Within PBEsol ΔSCF on r²SCAN+rVV10 geometries, a surface Si atom (bonded to F and 2 Si, and to O of the adsorbate; 1.4 Å below the adsorbate-free surface's top heavy atom) beside reacted acetic acid (inserted into a surface Si-Si bond) on F–Si(100)(2×1) with one Si–F bond per dimer atom (surface coverage 0.85 nm⁻²) (remark: other products may be lower) is found to have a BE(Si 2p3/2) relative to E_vac of the surface prior to adsorption (single-line experimental calibration) of 107.28 eV and a XPS chemical shift of Si 2p3/2 from the substrate component of 1.65 eV.